DFT results

* ordered CaSn0.5Ge0.5, (010)-oriented film, about 9 Å thick (on the ordered crystal's own axes), with Ba for the outermost Ca: optB88-vdW work function 3.0 eV
* TaSiC2 (space group P3m1), (11-20) surface, 8.0 Å film: MACE-MPA-0 (machine-learned potential) surface energy 1.7 J/m²
* tetragonal ZnSnAs2 (space group P-4m2), Bi atom occupying a Zn lattice site (Bi_Zn), 1 in 8: DFT-PBE substitution energy 1.8 eV
* FeCo2Ni (space group P4/mmm): DFT-PBEsol formation energy 0.0 eV per atom